Calculated properties

a stack of monoclinic HfO2(010) between TiN(001) electrodes with 7.5 more O per nm², interface 2 by r2SCAN (remark: one small model of the interface) → area-normalized count of Ti–O bonds linking electrode and oxide 22.5 per nm², arithmetic mean of the Ti-O bond lengths linking the electrode to the oxide 1.97 Å